LDA run on C16H10ZnN4S4 [C2], (010) in-plane biaxial strain of -1% finished: effective mass of electrons = 2.80 m₀